Computed values

r²SCAN predicts that AgAu6Al in #123 has a Bader volume averaged over Ag sites of 15.4 Å^3, a Bader volume averaged over Au sites of 18.9 Å^3 and a Bader volume averaged over Al sites of 8.0 Å^3.

r²SCAN predicts that Sc5Al3 in #139 has a Bader volume averaged over Sc sites of 14.7 Å^3 and a Bader volume averaged over Al sites of 30.7 Å^3.

r²SCAN gives Ta2Fe in #139 a Bader volume averaged over Ta sites of 16.5 Å^3 and a Bader volume averaged over Fe sites of 14.4 Å^3.

r²SCAN predicts that Sc4Pd3Au2 in #12 has a Bader volume averaged over Sc sites of 10.9 Å^3, a Bader volume averaged over Pd sites of 22.5 Å^3 and a Bader volume averaged over Au sites of 25.8 Å^3.